Calculated properties

HSE06 on r2SCAN geometries run on SiGe (space group F-43m) doped with P to 1.5×10²¹ cm⁻³ (6.25% substitution of Si), ordered alloy phase, periodic dopants in the neutral charge state, undoped r2SCAN lattice vectors, spin-orbit effects omitted (remark: this method missed its lab check; the sampled k-points may miss some valleys) finished: m*e,opt of the undoped host at matched carrier density with jellium compensation = 0.374 mₑ, bare plasma energy of the jellium-doped host at the same electron density = 2.32 eV
LAK on r2SCAN geometries run on Si3Ge in the P-4m2 structure with 4.17% Bi occupancy of the Si sublattice (1.5×10²¹ cm⁻³), ordered alloy, periodic array of neutral dopants, site beside 2 Si and 2 Ge, at the undoped r2SCAN lattice, site symmetry mm2, no spin-orbit coupling (remark: the same calculation in HSE06 missed its lab check; another form is close in energy, and other methods may prefer it; the sampled k-points may miss some valleys) finished: m*e,opt of the undoped host at matched carrier density with jellium compensation = 0.473 mₑ, bare plasma energy of the jellium-doped host at the same electron density = 2.10 eV
HSE06 on r2SCAN+rVV10 geometries run on hexagonal MoSe2 (2H, P63/mmc) with 12.5% Ta occupancy of the Mo site (2.0×10²¹ Ta atoms/cm³), neutral dopants periodically arranged in the layered bulk, cell fixed to the undoped r2SCAN+rVV10 one, spin-orbit interaction omitted (remark: this method missed its lab check; the sampled k-points may miss some valleys) finished: hole optical effective mass (undoped host, same hole concentration, jellium background) = 0.940 mₑ, unscreened Drude plasma frequency of the pure host with equivalent jellium-compensated hole doping = 1.72 eV
LAK on r2SCAN geometries run on Si3Ge (space group P-4m2) in which In replaces 2.08% of the Ge atoms (2.5×10²⁰ cm⁻³), ordered alloy phase, periodic dopants in the neutral charge state, undoped r2SCAN lattice vectors, spin-orbit effects omitted (remark: the same calculation in HSE06 missed its lab check) finished: rigid-band optical mass of the undoped host at the same hole density = 0.331 mₑ, rigid-band unscreened plasma energy of the pristine host at equal hole density = 1.02 eV
DFT (r2SCAN) run on Si:Ga (Fd-3m, [Ga] = 2.3×10²⁰ cm⁻³, 0.463% of Si sites), periodic dopants in the neutral charge state, lattice vectors of the r2SCAN-relaxed undoped host, spin-orbit effects omitted (remark: the same calculation in HSE06 missed its lab check) finished: rigid-band optical mass of the undoped host at the same hole density = 0.333 mₑ, rigid-band unscreened plasma energy of the pristine host at equal hole density = 0.975 eV
DFT (r2SCAN) run on 3C-SiC crystal (F-43m) with 1.8×10²¹ antimony atoms per cubic centimeter incorporated on 3.7% of its carbon sites, periodic dopants in the neutral charge state, lattice vectors of the r2SCAN-relaxed undoped host, spin-orbit effects omitted (remark: the same calculation in HSE06 missed its lab check) finished: optical effective mass of the undoped host in the rigid-band approximation at the same electron concentration = 0.381 mₑ, unscreened plasma energy Ep for an equal density of conduction electrons in the frozen band structure of the undoped crystal = 2.55 eV
HSE06 on r2SCAN geometries run on SiGe (F-43m) with P replacing 1.56% of the Ge atoms (3.7×10²⁰ cm⁻³), ordered alloy phase, periodic dopants in the neutral charge state, undoped r2SCAN lattice vectors, spin-orbit effects omitted (remark: this method missed its lab check) finished: optical effective mass of the undoped host in the rigid-band approximation at the same electron concentration = 0.326 mₑ, unscreened plasma energy Ep for an equal density of conduction electrons in the frozen band structure of the undoped crystal = 1.25 eV
LAK on r2SCAN geometries run on Si (Fd-3m) with Al on 1.56% of the Si sites (7.7×10²⁰ cm⁻³), periodic array of neutral dopants, at the undoped r2SCAN lattice, no spin-orbit coupling (remark: the same calculation in HSE06 missed its lab check) finished: rigid-band optical mass of the undoped host at the same hole density = 0.380 mₑ, rigid-band unscreened plasma energy of the pristine host at equal hole density = 1.68 eV
TASK on r2SCAN+rVV10 geometries run on P-substituted 2H-WSe2 (P63/mmc, 1.56% of Se replaced, N_P = 5.0×10²⁰ cm⁻³), neutral dopants periodically arranged in the layered bulk, cell fixed to the undoped r2SCAN+rVV10 one, spin-orbit interaction omitted (remark: the same calculation in HSE06 missed its lab check; the sampled k-points may miss some valleys) finished: hole optical effective mass (undoped host, same hole concentration, jellium background) = 0.837 mₑ, unscreened Drude plasma frequency of the pure host with equivalent jellium-compensated hole doping = 0.911 eV
TASK on r2SCAN geometries run on Si3Ge in the P-4m2 structure with 12.5% B occupancy of the Ge sublattice (1.5×10²¹ cm⁻³), ordered alloy phase, periodic dopants in the neutral charge state, undoped r2SCAN lattice vectors, spin-orbit effects omitted (remark: the same calculation in HSE06 missed its lab check) finished: rigid-band optical mass of the undoped host at the same hole density = 0.344 mₑ, rigid-band unscreened plasma energy of the pristine host at equal hole density = 2.46 eV
LAK on r2SCAN geometries run on SiGe (space group F-43m) doped with Bi to 1.5×10²¹ cm⁻³ (6.25% substitution of Ge), ordered alloy phase, periodic dopants in the neutral charge state, undoped r2SCAN lattice vectors, spin-orbit effects omitted (remark: the same calculation in HSE06 missed its lab check) finished: optical effective mass of the undoped host in the rigid-band approximation at the same electron concentration = 0.406 mₑ, unscreened plasma energy Ep for an equal density of conduction electrons in the frozen band structure of the undoped crystal = 2.23 eV
DFT (r2SCAN) run on SiGe (space group F-43m) doped with P to 1.5×10²¹ cm⁻³ (6.25% substitution of Ge), ordered alloy phase, periodic dopants in the neutral charge state, undoped r2SCAN lattice vectors, spin-orbit effects omitted (remark: the same calculation in HSE06 missed its lab check) finished: optical effective mass of the undoped host in the rigid-band approximation at the same electron concentration = 0.393 mₑ, unscreened plasma energy Ep for an equal density of conduction electrons in the frozen band structure of the undoped crystal = 2.27 eV
DFT (r2SCAN) run on 4H-SiC (P63mc) with Ga on 2.08% of the Si sites (1.0×10²¹ cm⁻³), periodic array of neutral dopants, site beside 4 C (hexagonal), at the undoped r2SCAN lattice, site symmetry 3m, no spin-orbit coupling (remark: the same calculation in HSE06 missed its lab check; another form is close in energy, and other methods may prefer it) finished: rigid-band optical mass of the undoped host at the same hole density = 1.08 mₑ, rigid-band unscreened plasma energy of the pristine host at equal hole density = 1.13 eV
LAK on r2SCAN geometries run on Si3Ge in the P-4m2 structure with 4.17% Al occupancy of the Si sublattice (1.5×10²¹ cm⁻³), ordered alloy, periodic array of neutral dopants, site beside 2 Si and 2 Ge, at the undoped r2SCAN lattice, site symmetry mm2, no spin-orbit coupling (remark: the same calculation in HSE06 missed its lab check; another form is close in energy, and other methods may prefer it) finished: rigid-band optical mass of the undoped host at the same hole density = 0.389 mₑ, rigid-band unscreened plasma energy of the pristine host at equal hole density = 2.31 eV
DFT (r2SCAN) run on 3C-SiC (space group F-43m) with 0.926% of the C atoms replaced by As (4.5×10²⁰ cm⁻³), periodic dopants in the neutral charge state, lattice vectors of the r2SCAN-relaxed undoped host, spin-orbit effects omitted (remark: the same calculation in HSE06 missed its lab check) finished: optical effective mass of the undoped host in the rigid-band approximation at the same electron concentration = 0.327 mₑ, unscreened plasma energy Ep for an equal density of conduction electrons in the frozen band structure of the undoped crystal = 1.38 eV
LAK on r2SCAN+rVV10 geometries run on Nb-substituted 2H-WSe2 (P63/mmc, 2% of W replaced, N_Nb = 3.2×10²⁰ cm⁻³), neutral dopants periodically arranged in the layered bulk, cell fixed to the undoped r2SCAN+rVV10 one, spin-orbit interaction omitted (remark: the same calculation in HSE06 missed its lab check) finished: rigid-band optical mass of the undoped host at the same hole density = 0.827 mₑ, rigid-band unscreened plasma energy of the pristine host at equal hole density = 0.733 eV
DFT (r2SCAN) run on Si3Ge in the P-4m2 structure with 12.5% Bi occupancy of the Ge sublattice (1.5×10²¹ cm⁻³), ordered alloy phase, periodic dopants in the neutral charge state, undoped r2SCAN lattice vectors, spin-orbit effects omitted (remark: the same calculation in HSE06 missed its lab check; the sampled k-points may miss some valleys) finished: m*e,opt of the undoped host at matched carrier density with jellium compensation = 0.461 mₑ, bare plasma energy of the jellium-doped host at the same electron density = 2.12 eV
LAK on r2SCAN+rVV10 geometries run on 2H-MoSe2 (P63/mmc) with As on 2.08% of the Se sites (6.7×10²⁰ cm⁻³), bulk layered crystal, periodic array of neutral dopants, at the undoped r2SCAN+rVV10 lattice, no spin-orbit coupling (remark: the same calculation in HSE06 missed its lab check) finished: rigid-band optical mass of the undoped host at the same hole density = 0.992 mₑ, rigid-band unscreened plasma energy of the pristine host at equal hole density = 0.967 eV
HSE06 on r2SCAN geometries run on 3C-SiC (space group F-43m) with 1.56% of the C atoms replaced by N (7.6×10²⁰ cm⁻³), periodic dopants in the neutral charge state, lattice vectors of the r2SCAN-relaxed undoped host, spin-orbit effects omitted (remark: this method missed its lab check) finished: optical effective mass of the undoped host in the rigid-band approximation at the same electron concentration = 0.335 mₑ, unscreened plasma energy Ep for an equal density of conduction electrons in the frozen band structure of the undoped crystal = 1.76 eV
LAK on r2SCAN+rVV10 geometries run on Ta-substituted 2H-MoS2 (P63/mmc, 4.17% of Mo replaced, N_Ta = 7.7×10²⁰ cm⁻³), neutral dopants periodically arranged in the layered bulk, cell fixed to the undoped r2SCAN+rVV10 one, spin-orbit interaction omitted (remark: the same calculation in HSE06 missed its lab check) finished: rigid-band optical mass of the undoped host at the same hole density = 0.853 mₑ, rigid-band unscreened plasma energy of the pristine host at equal hole density = 1.11 eV
DFT (r2SCAN) run on 4H-SiC (P63mc) with Sb on 1.56% of the C sites (7.6×10²⁰ cm⁻³), periodic array of neutral dopants, site beside 4 Si (hexagonal), at the undoped r2SCAN lattice, site symmetry 3m, no spin-orbit coupling (remark: the same calculation in HSE06 missed its lab check; another form is close in energy, and other methods may prefer it) finished: optical effective mass of the undoped host in the rigid-band approximation at the same electron concentration = 0.420 mₑ, unscreened plasma energy Ep for an equal density of conduction electrons in the frozen band structure of the undoped crystal = 1.57 eV
TASK on r2SCAN geometries run on Si:Sb (Fd-3m, [Sb] = 9.2×10²⁰ cm⁻³, 1.85% of Si sites), periodic dopants in the neutral charge state, lattice vectors of the r2SCAN-relaxed undoped host, spin-orbit effects omitted (remark: the same calculation in HSE06 missed its lab check) finished: optical effective mass of the undoped host in the rigid-band approximation at the same electron concentration = 0.353 mₑ, unscreened plasma energy Ep for an equal density of conduction electrons in the frozen band structure of the undoped crystal = 1.89 eV
DFT (r2SCAN) run on Si:Bi (Fd-3m, [Bi] = 2.3×10²⁰ cm⁻³, 0.463% of Si sites), periodic dopants in the neutral charge state, lattice vectors of the r2SCAN-relaxed undoped host, spin-orbit effects omitted (remark: the same calculation in HSE06 missed its lab check) finished: optical effective mass of the undoped host in the rigid-band approximation at the same electron concentration = 0.308 mₑ, unscreened plasma energy Ep for an equal density of conduction electrons in the frozen band structure of the undoped crystal = 1.01 eV
HSE06 on r2SCAN geometries run on Si3Ge (space group P-4m2) in which Bi replaces 6.25% of the Ge atoms (7.5×10²⁰ cm⁻³), ordered alloy phase, periodic dopants in the neutral charge state, undoped r2SCAN lattice vectors, spin-orbit effects omitted (remark: this method missed its lab check; the sampled k-points may miss some valleys) finished: m*e,opt of the undoped host at matched carrier density with jellium compensation = 0.428 mₑ, bare plasma energy of the jellium-doped host at the same electron density = 1.56 eV